First-principles data

HSE06 gives the point defect La_Sr in SrMgH₄ (Cmc2₁, #36) (1-in-8 replacement) a substitution energy E_sub of 0.57 eV.

PBEsol predicts that the point defect Ir_Si (10-fold site) in Nb₅Si₃ (pentaniobium trisilicide) (Fmmm, #69) (1-in-12 replacement) (remark: doubtful) has a substitution energy E_sub of 1.34 eV.

r2SCAN+D3(BJ) predicts that B substituting for Si (site 3 of 4) in SiO2 (P21/c) (1 in 16) (remark: doubtful: it includes the strain energy of another functional's geometry) has a substitution energy E_sub of 4.69 eV.

LDA predicts that the point defect P_Mo in 2H-molybdenum(IV) telluride (P6₃/mmc, #194) (1-in-8 replacement) (remark: doubtful: it includes the strain energy of another functional's geometry) has a substitution energy E_sub of 2.75 eV.

HSE06 predicts that the point defect Hg_Cd in cubic perovskite caesium cadmium fluoride (1-in-7 replacement) (remark: doubtful: it includes the strain energy of another functional's geometry) has a substitution energy E_sub of 2.46 eV.

LDA predicts that Zn substituting for B in BaBiBS4 (P-1) (1 in 6) (remark: doubtful: it includes the strain energy of another functional's geometry) has a substitution energy E_sub of 1.51 eV.

LDA predicts that the point defect S_Se (6-fold site) in As₈Se₃ (R3̄m, #166) (1-in-12 replacement) (remark: doubtful: it includes the strain energy of another functional's geometry) has a substitution energy E_sub of -0.15 eV.

PET-OMat-S (machine-learned potential) gives the point defect Ga_Si in Pd₂Si (dipalladium silicide) (Fm3̄m, #225) (1-in-8 replacement) a substitution energy E_sub of 0.13 eV.